SiH2(NEt2)2 adsorbed on Si(111), with one H on each top Si atom (coverage 0.65 per nm², intact) was studied in ωB97M-V//r2SCAN+rVV10 (remark: not checked against measurements), where its adsorbate binding energy Eb (more negative = stronger binding) equals -0.67 eV. an isolated neutral P–Ba atom pair (lowest electronic state found, head-on collision, vs. center-of-mass energy) was studied in scalar-relativistic LDA (remark: not checked against measurements), where its classical turning point at 1 eV equals 1.922 Å, its classical turning point at 3 eV equals 1.832 Å, its classical turning point at 10 eV equals 1.644 Å, its classical turning point at 30 eV equals 1.413 Å, its classical turning point at 100 eV equals 1.120 Å and its classical turning point at 300 eV equals 0.827 Å. Within PBE0-D3(BJ)//ωB97X-D3(BJ), the gas-phase dissociation Sn(CH2tBu)Cl3 → Sn(CH2tBu)Cl2 + Cl (remark: not checked against measurements) is found to have a bond strength (BDE, 0 K) of 3.69 eV. Hafnium substituting for magnesium in normal spinel magnesium aluminum oxide was studied in HSE06, where its PL band width W(300 K) for hole capture by the +1 state equals 0.83 eV. Within HSE06-D3(BJ)//r2SCAN+rVV10, the reaction Y(acac)* + 2 F* → Y vacancy + YF2(acac)(g) at a top Y atom (originally bonded to 8 F) on YF3(010) surface (A = 1.66 nm² per surface cell) (remark: not checked against measurements) is found to have an energy required for desorption of the etch product of 5.28 eV. Within rev-vdW-DF2//r2SCAN+rVV10, the reaction HfCp2Cl2 → C10H9Cl2Hf* + H* (by C-H scission; HfCp2Cl2 = dichlorobis(cyclopentadienyl)hafnium) at a full inhibitor layer of acetylacetone (enol) (bound by Hacac → C5H7O2* + ½ H2; 2.5 per nm²) on clean ruthenium (0001) surface (slab cell with a surface area of 1.57 nm²) (remark: not checked against measurements; the inhibitors move aside, over an unknown barrier) is found to have a reaction energy before product desorption, relative to the separated reactants of 0.28 eV. Within r2SCAN, an O atom (bonded to 3 In and 1 Ga; 3.71 Å from the defect) at an O vacancy holding one H (charge -1; as H on metal; the missing O was bonded to 2 In and 2 Ga; nearest metals In at 2.0 Å, In at 2.3 Å, Ga at 2.3 Å, Ga at 2.3 Å and In at 2.9 Å) in amorphous In-Ga-Zn oxide (In:Ga:Zn = 3:2:1) (remark: not checked against measurements; a learned potential made the glass; it may ionize in a larger cell; metals trap two of the electrons, and in HSE06 such forms are almost never as stable as charge +1; without the cell's charged background, about 0.2 eV higher per unit of positive charge; with the core hole its sign may differ) is found to have an initial-state O 1s binding energy relative to the average for oxygen in the defect-free film of 0.06 eV and a change in the atom's initial-state O 1s binding energy on introducing the defect of -0.24 eV. Within PW6B95-D3(BJ)//ωB97X-D3(BJ), the gas-phase formation of Rh(OOH)(CO)2 and HCl from RhCl(CO)2 and H2O2 by protonolysis (remark: the same calculation in ωB97M-V missed its lab check on activation energies; the saddle lies below the separated products) is found to have an enthalpy of activation at 298 K (singlet pathway, from separated reactants) of 13.2 kJ mol⁻¹. the gas-phase reaction P(tBu)Cl2 → PCl2 + tBu was studied in r2SCAN-D4//PBE0-D3(BJ), where its bond dissociation enthalpy at 298 K equals 235.7 kJ mol⁻¹. Within r2SCAN-D4//ωB97X-D3(BJ), the gas-phase dissociation C2F5Br → CF2BrCF2 + F (parent molecule: bromopentafluoroethane) (remark: not checked against measurements) is found to have a bond strength (BDE, 0 K) of 5.09 eV. An O atom (neighbours Ga at 1.84 Å (which has 4 O), In at 2.17 Å (5 O), In at 2.25 Å (5 O), In at 2.42 Å (5 O); 3.09 Å from the defect) at an O vacancy (charge +1; the missing O was bonded to 4 In; nearest metals In at 2.0 Å, In at 2.2 Å, In at 2.3 Å, In at 3.0 Å and Ga at 3.2 Å) in a-InGaO (In:Ga = 3:1) was studied in r2SCAN (remark: a learned potential made the glass; it may ionize in a larger cell; this form is never the stable one in HSE06), where its Ns↑ − Ns↓ in the atom's PAW sphere equals 0.009 electrons and its p spin population ρp inside the atom's PAW sphere equals 0.045 electrons. Within PBE0-D3(BJ)//ωB97X-D3(BJ), the gas-phase dissociative electron attachment e⁻ + 2-C4F8 → CF3CFCF + CF3⁻ (parent molecule: (E)-octafluoro-2-butene) (remark: not checked against measurements) is found to have a thermodynamic threshold (T = 0 K) of 2.73 eV. decomposition of adsorbed CHCHCHC to adsorbed CHCHC and adsorbed CH on the Ir(111) surface was studied in optB88-vdW//rev-vdW-DF2 (remark: not checked against measurements), where its surface reaction energy ΔE, each adsorbate in its own cell equals -0.18 eV. Within optB88-vdW//rev-vdW-DF2, the reaction N2* → 2 N* on Sc/Si-terminated ScSi(010) (axes c < a < b) (remark: the same calculation in rev-vdW-DF2 missed its lab check; an earlier saddle may be higher; no saddle was found on the path) is found to have a peak energy of the proposed reaction pathway with respect to the adsorbed reactant of 0.15 eV and a top of the proposed energy profile, with the gas-phase reactant as the zero of energy of -0.67 eV. A defect pair of aluminum substituting for silicon and copper at an interstitial site in alpha-quartz silicon dioxide (charge -1, spin 1/2, about C2 symmetry, nucleus: Al with 4 O at 1.69 to 1.75 Å, part of the defect, 2.7 Å from the atom with the most spin) was studied in HSE06 (remark: this charge is never the stable one; the isotropic part lacks core polarization), where its smallest-magnitude principal component of A(²⁷Al) equals 2.76 MHz, its intermediate-magnitude principal value of the ²⁷Al hyperfine tensor equals 2.92 MHz and its largest-magnitude principal component of A(²⁷Al) equals 3.58 MHz. the transition state of the gas-phase protolysis Rh(CH2CHCHCH2)Cp + N2H4 → Rh(CH2CHCHCH2)(NH2NH) + CpH (singlet-state reaction) was studied in ωB97X-D3(BJ), where its incipient H–C bond distance equals 1.35 Å and its BO_Mayer(H–C) of the forming bond equals 0.57. Within r2SCAN, an O atom (neighbours Zn at 1.96 Å (which has 4 O), Zn at 1.98 Å (4 O), In at 2.25 Å (5 O), In at 2.29 Å (6 O); 2.46 Å from the defect) at interstitial H (charge -1; as H on metal; nearest metals Zn at 1.6 Å, In at 2.1 Å, Ga at 2.7 Å, Zn at 2.8 Å and In at 3.2 Å) in non-crystalline In–Ga–Zn oxide with [In]:[Ga]:[Zn] = 2:1:1 (remark: such values missed their lab check; a learned potential made the glass; usually not the lowest form at this charge) is found to have a C_Q(¹⁷O) of 4.64 MHz and a η (EFG) of 0.77. An O atom (neighbours Ga at 1.87 Å (which has 4 O), Zn at 2.06 Å (4 O), In at 2.16 Å (6 O), In at 2.26 Å (5 O)) in non-crystalline In–Ga–Zn oxide with [In]:[Ga]:[Zn] = 5:1:6 (pristine, quenched model 2) was studied in LAK ΔSCF on r2SCAN geometries (remark: not checked against measurements; a learned potential made the glass), where its O 1s core-level binding energy shift relative to the O average in the defect-free film equals 0.03 eV. An In atom (bonded to 6 O; 3.07 Å from the defect) at interstitial H (charge +1; as a hydroxyl; nearest metals In at 2.6 Å, In at 2.6 Å, In at 3.0 Å, In at 3.1 Å and In at 3.2 Å) in non-crystalline In–Ga–Zn oxide with [In]:[Ga]:[Zn] = 10:1:1 was studied in r2SCAN (remark: such values missed their lab check, which had only other elements; a learned potential made the glass; includes a lasting rearrangement of the glass), where its QCC C_Q for In-115 equals 152 MHz and its η (EFG) equals 0.84. Within PBEsol, wurtzite GaN with Y on 33.3% of the cation sites ((0001) film at +2% biaxial strain, one quasi-random Ga32Y16N48 cell) (remark: not checked against measurements) is found to have a piezoelectrically stiffened longitudinal sound velocity along the c axis of 6.29 km s⁻¹. Within rev-vdW-DF2, CO adsorbed on the Al/Sc-terminated Al3Sc(111) surface (remark: some starts fell apart, so it may be short-lived) is found to have an adsorption zero-point energy difference, adsorbed minus free state of 0.05 eV, a net QTAIM charge on the adsorbate of -0.36 e, a change in work function due to adsorption of one adsorbate per 1.16 nm² of 0.22 eV and a largest harmonic frequency of the adsorbed species of 1965 cm-1. Within r2SCAN+rVV10, SiBr4 adsorbed on the bare (111) facet of Cu (not dissociated, surface concentration 1.14E14 cm-2) (remark: at best metastable, as a reacted form is lower in r2SCAN+rVV10) is found to have a closest bonding distance of adsorbate Br to surface Cu of 3.06 Å and a largest Δr(Br–Si) upon adsorption of 0.012 Å. dissociative ionization of gaseous CF3SO3H by electron impact to give rearranged CF3SO3⁺, neutral H and 2 outgoing electrons (parent molecule: trifluoromethanesulfonic acid) was studied in PBE0-D3(BJ)//ωB97X-D3(BJ) (remark: not checked against measurements), where its thermodynamic threshold (T = 0 K) equals 13.09 eV. Within scalar-relativistic CCSD(T), an isolated neutral Br–Cs atom pair (state: lowest found, energy reference: free atoms) (remark: not checked against measurements) is found to have an energy relative to the separated atoms at R = 2.2 Å of 0.812 eV, an energy relative to the separated atoms at R = 2.4 Å of -1.771 eV and an energy relative to the separated atoms at R = 2.6 Å of -3.112 eV.